Simulation summary

When an O vacancy with added N near the interface of amorphous Al2O3 on amorphous SiO2 (1.2 Å into the amorphous Al2O3 from interface 1) is calculated with r²SCAN (remark: one site in one model; the glass itself may hold the carrier; includes a wider rearrangement of the stack; the same calculation in HSE06 missed its lab check), the +2/+1 CTL referenced to the VBM of amorphous Al<sub>2</sub>O<sub>3</sub> is 0.79 eV and the +1/0 CTL referenced to the VBM of amorphous Al<sub>2</sub>O<sub>3</sub> is 0.83 eV.